| Formula | Symmetry | Functional | Result |
|---|---|---|---|
| Mg2CaNSb | P4/mmm | mTASK | m_h* (harmonic average over directions) 0.215 m_0; median optical transition energy 4.924 eV |
| PtZr2Ti | Ama2 | GGA-PBEsol | DOS within ~0.2 eV of E_F 1.157 states/eV per atom; polycrystalline shear modulus in the Voigt-Reuss-Hill approximation 49.27 GPa; aggregate Young's modulus Y (VRH) 133.2 GPa; Hill-averaged Poisson ratio 0.352; polycrystalline longitudinal sound velocity 4.716 km/s; polycrystalline transverse sound velocity 2.253 km/s |